DFT results

1. pristine Mo(110), reaction SiMe2(nBu)(NMe2) → SiMe2(nBu)* + NMe2* (SiMe2(nBu)(NMe2) = butyl(dimethylamino)dimethylsilane), 1.12 nm² periodic slab, gas held at 10 Pa: transition-state theory on r2SCAN+rVV10 (remark: this method missed its lab check on sticking probabilities; crowded by its periodic images; with estimated vibrations) log10 of the forward prefactor in s⁻¹ at 250 °C, with the adsorbed state as the initial state 11.9, decadic logarithm of the rate coefficient in s⁻¹ for reaction out of the adsorbed state at 250 °C 7.7
2. 3C-SiC in F-43m, #216, interstitial Au atom, defect charge +1, concentration 1e20 cm⁻³, carrier-phonon scattering not included: r2SCAN + T-matrix and Boltzmann transport (remark: this method missed its lab check on dopants that give free carriers; the defect's scattering is probably a little low) lattice thermal conductivity κ_L at 300 K for a boundary mean free path of 20 nm 26.0 W m-1 K-1, lattice thermal conductivity κ_L at 300 K for a boundary mean free path of 100 nm 51.6 W m-1 K-1, lattice thermal conductivity κ_L at 300 K for a boundary mean free path of 1000 nm 77.5 W m-1 K-1
3. unsupported (-111) nanosheet comprising 5 cationic layers of m-Hf0.5Zr0.5O2 (P21/c), interleaved Hf and Zr planes, top and bottom surfaces each with 2 H2O adsorbed per 44 Å² cell: r2SCAN+rVV10 (remark: not checked against measurements) E_rel w.r.t. monoclinic P21/c bulk and H2O(g) at 0 K 92.3 meV per cation
4. diamond-cubic Ge in Fd-3m, #227, Co substitutional, charge-state-specific ground-state geometry: HSE (remark: it may have changed its form) ε(-1/-2) − E_VBM for the lowest-energy orientation under [110] uniaxial stress at -1% strain 0.277 eV
5. a-In2O3, O atom (bonded to 3 In; to 4 In without the defect; 1.65 Å from the defect) at interstitial H (charge -1; as a hydroxyl; nearest metals In at 2.3 Å, In at 2.6 Å, In at 2.7 Å, In at 2.8 Å and In at 3.0 Å): LAK on r2SCAN geometries (remark: such values missed their lab check; a learned potential made the glass; it may ionize in a larger cell; metals trap two of the electrons, and in HSE06 such forms are almost never as stable as charge +1; includes a lasting rearrangement of the glass) NQCC C_Q for ¹⁷O 2.26 MHz
6. CH3CH2CH2CH adsorbed on Si/Ti-terminated C54-TiSi2(131) (axes a < b < c): rev-vdW-DF2 closest C(ads)–Si(surf) contact 1.88 Å, closest C(ads)–Ti(surf) contact 2.22 Å, closest H(ads)–Ti(surf) contact 2.01 Å, maximum C–C bond distance in the adsorbate 1.54 Å, internal C-H bond length of the adsorbate 1.15 Å
7. gas-phase reaction CrO2Cl2 + H2O → CrO2Cl(OH) + HCl: transition-state theory on PBE0-D3(BJ) (remark: not checked against measurements; the barrier from the reactants' complex may be much higher) decadic logarithm of the rate per molecule (s⁻¹) at T = 200 °C with 100 Pa of the co-reactant -5.7, decadic logarithm of the rate per molecule (s⁻¹) at T = 300 °C with 100 Pa of the co-reactant -4.2, decadic logarithm of the rate per molecule (s⁻¹) at T = 400 °C with 100 Pa of the co-reactant -3.1
8. amorphous In-Ga oxide (In:Ga = 1:1), O atom (bonded to 2 In and 2 Ga; 3.72 Å from the defect) at interstitial H (charge -1; as a hydroxyl; nearest metals Ga at 2.5 Å, In at 2.6 Å, In at 2.8 Å, In at 2.9 Å and In at 3.0 Å): LAK on r2SCAN geometries (remark: such values missed their lab check; a learned potential made the glass; metals trap two of the electrons, and in HSE06 such forms are almost never as stable as charge +1; includes a lasting rearrangement of the glass) NQCC C_Q for ¹⁷O 2.06 MHz